First-principles data

When the Ti-Mn-Rh-Pb compound TiMnRhPb in F-43m, cubic is calculated with HSE06, the heat of formation is 0.06 eV/atom.
We ran r2SCAN on Ge2MgSe2Te in Immm, orthorhombic (remark: doubtful) and found that its average electron effective mass is 0.24 m_0.
When Ta4GeSn3 in Cm, monoclinic is calculated with PET-OMat-S (machine-learned potential), the heat of formation is 0.20 eV/atom.
We ran PBEsol on BeS in P42/mnm and found that its lowest zone-center optical phonon frequency (negative if imaginary) is 67.37 cm⁻¹, its directionally averaged lattice thermal conductivity κL at room temperature is 71.57 W m⁻¹ K⁻¹, its κ_lat ⊥ c at room temperature is 56.16 W m⁻¹ K⁻¹, its c-axis component of the lattice thermal conductivity tensor at room temperature is 102.4 W m⁻¹ K⁻¹ and its orientation-averaged phonon thermal conductivity at room temperature for isotopically pure material is 75.26 W m⁻¹ K⁻¹.
We ran PBEsol on Ba2AsI in R-3m, rhombohedral and found that its G_VRH is 14.60 GPa, its VRH-averaged elastic modulus E is 37.07 GPa, its elastic modulus C11 is 49.32 GPa, its elastic modulus C12 is 15.67 GPa and its elastic modulus C13 is 18.77 GPa.
We ran rVV10 on TlGaSSe in C2/m, monoclinic (+1.5% uniaxial deformation along [100]) (remark: without LO-TO splitting) and found that its highest phonon wavenumber at q = 0 (without LO–TO splitting) is 275 cm⁻¹.
When SrYCuSe3 (strontium yttrium copper selenide) in Cmcm, orthorhombic is calculated with r2SCAN, the hole effective mass mh* harmonically averaged over directions is 0.528 m_0.
When tricopper silicide (Cu3Si) in P4/mmm, tetragonal is calculated with LDA, the density of states within about 0.4 eV of the Fermi energy is 0.295 states/eV per atom.